Computed values

With ωB97M-V/SMD//B3LYP-D4, we obtain for the breaking of the Si-O bond in a cluster model of SiO2, SiF3-OSi(OH)3, on reaction with F⁻ in the aqueous phase (1 further explicit water, etchant at 1 mol/L, associative path) (remark: this method missed its lab check; with so few waters the separated reactants lie too high, so the etchant seems too reactive) a Gibbs energy ΔG of the post-reactive complex relative to the reactants at infinite separation (25 °C) of -69.3 kJ/mol.

With r2SCAN-D4/SMD//B3LYP-D4, we obtain for aqueous Si-N scission of Si(NH2)2(OH)-NH2 (SiN cluster model) by 2 HF (3 extra explicit H2O, [preassociated etchant] = 1 M, associative mechanism) (remark: this method missed its lab check) a Gibbs energy ΔG of the post-reactive complex relative to the reactants at infinite separation (25 °C) of -132.1 kJ/mol.